Computed values

* cesium silver indium bromide (space group P4/mmm, #123): HSEsol formation energy per atom -1.29 eV/atom
* SrEuCo₄P₄ (space group P4/mmm, #123): r2SCAN formation energy per atom -0.88 eV/atom
* wurtz-stannite AgCd₂GaS₄: r²SCAN+rVV10 formation energy per atom -0.70 eV/atom
* EuAuAs (space group P6₃/mmc, #194): r2SCAN formation energy per atom -1.06 eV/atom
* CaNiZn (space group P63/mmc): r2SCAN formation energy per atom -0.17 eV/atom
* CaCu3Ir4O12 (space group Im-3): r2SCAN formation energy per atom -1.07 eV/atom
* CaRh2O4 (space group Pnma): r2SCAN formation energy per atom -1.66 eV/atom
* Cu₂SnS₄ (space group R-3m, #166): r2SCAN formation energy per atom -0.37 eV/atom
* PaNi₂BC₂ (space group I4mm, #107): r2SCAN formation energy per atom -0.31 eV/atom
* ZrPt (space group Pm-3m, #221): r2SCAN formation energy per atom -0.97 eV/atom; vs measured: ZrPt (Cmcm): formation enthalpy -190 kJ/mol, or -0.99 eV/atom
* TlAl2AsO6 (space group Cmcm): r²SCAN+rVV10 formation energy per atom -2.27 eV/atom
* Na2AgHgCl6 (space group P21/c): r²SCAN+rVV10 formation energy per atom -1.27 eV/atom
* TaIBr₄ (space group C2/m, #12): r²SCAN+D4 formation energy per atom -0.96 eV/atom
* PbTa(BF₄)F₆ (space group P1, #1): r²SCAN+rVV10 formation energy per atom -3.19 eV/atom
* ScPtP (space group P6₃/mmc, #194): r2SCAN formation energy per atom -1.32 eV/atom
* Mn₃Ni₃SbAs₂ (space group I-4m2, #119): r2SCAN formation energy per atom -0.39 eV/atom
* Ca₂CdAsP (space group Cmc2₁, #36): r2SCAN formation energy per atom -1.11 eV/atom
* NaGaH4 (space group P6222): r2SCAN formation energy per atom -0.16 eV/atom
* Pd₂I₂BrCl (space group P1, #1): r²SCAN+rVV10 formation energy per atom -0.38 eV/atom
* Cs4Ag3F8 (space group I4/mmm): PBE formation energy per atom -1.95 eV/atom
* ZrS2 (space group P63mc): PBE formation energy per atom -1.57 eV/atom; vs measured: ZrS2 (hexagonal, P-3m1): formation enthalpy -577.4 kJ/mol, or -1.995 eV/atom (298 K)
* MnCrVO₅ (space group C2/c, #15): PBE+U formation energy per atom -2.31 eV/atom
* LuBiO₄ (space group I-4m2, #119): HSE06 formation energy per atom -1.94 eV/atom
* ZrNH (space group F-43m): r2SCAN formation energy per atom -1.29 eV/atom